Calculated properties

- tetragonal MgVRu2 (P4/mmm, No. 123): DFT-r2SCAN V quadrupolar coupling magnitude 1.43 MHz, highest V NQR frequency 0.307 MHz, V_zz(Ru) -1.80 ×10²¹ V/m², asymmetry parameter of the electric field gradient at Ru 0.00, Ru quadrupolar coupling magnitude 20.0 MHz, highest Ru NQR frequency 6.01 MHz
- tetragonal MgNi7As2 (I4/mmm, No. 139): DFT-r2SCAN volume-normalised absorption cross-section of a small spherical particle in water over 400–700 nm 20 μm²/μm³, volume-normalised absorption cross-section of a small spherical particle in water over 700–1350 nm 4.4 μm²/μm³